First-principles data

* RuCl2(CO)3 on Al-precovered Ru(0001) (13.8 Al/nm²), 1.02 nm² cell: rev-vdW-DF2 (remark: an adsorbed state may be short-lived; it may split as it lands) maximum Ru-Cl bond length within the adsorbate 2.75 Å